Calculated properties

Q: What does DFT-LDA give for CuPN2 (space group I-42d) (+2.25% uniaxial strain along [110])?
A: The calculated electronic band gap is 1.82 eV.